Computed values

r2SCAN+rVV10//rev-vdW-DF2 run on CH3OH* → CH3* + OH* on the Mo/N-terminated β-Mo2N(001) surface (remark: the same calculation in rev-vdW-DF2 missed its lab check; may include the slab's own magnetism) finished: activation barrier relative to the adsorbed reactant = 1.20 eV, transition-state energy relative to the gas-phase reactant = 0.10 eV
rev-vdW-DF2 run on reaction Ir(MeCp)(chd)* → Ir(cyclo[CH2CHCHCHCHCH])(MeCp)* + H* on Ir(111) precovered with 3.7 NH per nm², 1.61 nm² cell, chd: 1,3-cyclohexadiene (remark: this method missed its lab check on clean surfaces' barriers; the barrier may be too high, as the path starts above the reactants' lowest state; the layer rearranges into a higher form than its reference, and a lower one may exist; the search may have missed a lower arrangement of the layer) finished: activation barrier relative to the adsorbed reactant = 1.31 eV, transition-state energy relative to the gas-phase reactant = 0.37 eV
rev-vdW-DF2 run on the reaction cyclo[C(C)CCHCHCH]* → CCHCHCHCC* on Rh(211) (remark: this method missed its lab check) finished: activation barrier relative to the adsorbed reactant = 0.71 eV
r2SCAN+rVV10//rev-vdW-DF2 run on C2H5(ads) → CH3(ads) + CH2(ads) on mixed-terminated (N/Ti) TiN(100) (remark: the same calculation in rev-vdW-DF2 missed its lab check) finished: activation barrier relative to the adsorbed reactant = 2.61 eV
optB88-vdW//rev-vdW-DF2 run on cyclo[CH(SiI3)CHCHCHCH](a) → cyclo[CH(SiI2)CHCHCHCH](a) + I(a) step on a Mo3Si(110) slab with Si termination (remark: the same calculation in rev-vdW-DF2 missed its lab check) finished: activation barrier relative to the adsorbed reactant = 0.39 eV, transition-state energy relative to the gas-phase reactant = -1.98 eV
RPBE//rev-vdW-DF2 run on SiH2OH* → SiHOH* + H* on Ru(10-11) (remark: the barrier may be far too high, as the path may not begin at the reactant's lowest pose) finished: activation barrier relative to the adsorbed reactant = 0.61 eV
r2SCAN+rVV10//rev-vdW-DF2 run on Cl–H bond cleavage in adsorbed HCl, leaving Cl* and H*, on TaSi2(10-12) with Si termination (remark: the same calculation in rev-vdW-DF2 missed its lab check) finished: activation barrier relative to the adsorbed reactant = 0.08 eV, transition-state energy relative to the gas-phase reactant = -0.16 eV
rev-vdW-DF2 run on decomposition of chemisorbed or physisorbed AlCl2F to surface-bound AlClF and Cl on Al/Rh-terminated RhAl(110) (remark: this method missed its lab check; the saddle has no imaginary mode on a rigid slab) finished: activation barrier relative to the adsorbed reactant = 0.12 eV, transition-state energy relative to the gas-phase reactant = -1.93 eV
r2SCAN+rVV10//rev-vdW-DF2 run on reaction Ni(dmap)2* → Ni(dmap)* + dmap* on Ni(111), dmap: 1-dimethylamino-2-propoxide (remark: the same calculation in rev-vdW-DF2 missed its lab check; DFT didn't follow the whole path) finished: activation barrier relative to the adsorbed reactant = 0.71 eV, transition-state energy relative to the gas-phase reactant = -2.27 eV
optB88-vdW//rev-vdW-DF2 run on elementary step SiH2Br2* → SiH2Br* + Br* on Si-terminated MoSi2(10-11) (hexagonal phase) (remark: the same calculation in rev-vdW-DF2 missed its lab check; the saddle is mainly another motion than the bond's breaking; further bonds break past the saddle) finished: activation barrier relative to the adsorbed reactant = 0.28 eV, transition-state energy relative to the gas-phase reactant = -0.31 eV
r2SCAN+rVV10//rev-vdW-DF2 run on the reaction Al(CH3)BrCl* → AlBrCl* + CH3* on Al-terminated Al3Ti(110) (remark: the same calculation in rev-vdW-DF2 missed its lab check; the top lies below the separated reactants or products) finished: activation barrier relative to the adsorbed reactant = 0.33 eV, transition-state energy relative to the gas-phase reactant = -1.58 eV
optB88-vdW//rev-vdW-DF2 run on the reaction Ni(CH3CH(CH2)NC(CH3)NCH(CH3)CH3)* → Ni* + CH3CH(CH2)NC(CH3)NCH(CH3)CH3* on Al/Ni-terminated NiAl(110) (remark: the same calculation in rev-vdW-DF2 missed its lab check; the saddle has no imaginary mode on a rigid slab) finished: activation barrier relative to the adsorbed reactant = 0.42 eV
rev-vdW-DF2 run on C2H5* → C2H4* + H* on Si-terminated TiSi(210) (b < c < a) (remark: this method missed its lab check) finished: activation barrier relative to the adsorbed reactant = 0.63 eV
RPBE//rev-vdW-DF2 run on the reaction BF* → B* + F* on Mo(111) finished: activation barrier relative to the adsorbed reactant = 0.70 eV
r2SCAN+rVV10//rev-vdW-DF2 run on the reaction Ti(CH3)Cl3* → TiCl3* + CH3* on Si-terminated C49-TiSi2(021) (axes a < c < b) (remark: the same calculation in rev-vdW-DF2 missed its lab check; DFT didn't follow the whole path) finished: activation barrier relative to the adsorbed reactant = 0.43 eV, transition-state energy relative to the gas-phase reactant = -0.04 eV
rev-vdW-DF2 run on SiH3CH3* → SiH2CH3* + H* on Cu(111) (remark: this method missed its lab check) finished: activation barrier relative to the adsorbed reactant = 0.07 eV, transition-state energy relative to the gas-phase reactant = -0.33 eV